Calculated properties

aqueous [MoO(NH3)(OH)3(H2O)], distorted octahedral, doublet by B3LYP-D4/C-PCM with no outer waters -> O-H bond length of the most positive H 0.970 Å, zero-point energy 275.0 kJ/mol, coordination number of Mo 6
aqueous [Pd(NH3)(H2O)3]²⁺, square planar, singlet by B3LYP-D4/C-PCM with no outer waters -> O-H bond length of the most positive H 0.975 Å, zero-point energy 304.1 kJ/mol, coordination number of Pd 4
aqueous [BF3(OH)]⁻, tetrahedral, singlet by B3LYP-D4/C-PCM with no outer waters -> O-H bond length of the most positive H 0.967 Å, zero-point energy 65.7 kJ/mol, coordination number of B 4
aqueous HSO4⁻, singlet, protonated at sulfuryl O; ligand, in any protonation state: sulfate by B3LYP-D4/C-PCM with no outer waters -> O-H bond length of the most positive H 0.975 Å, zero-point energy 70.0 kJ/mol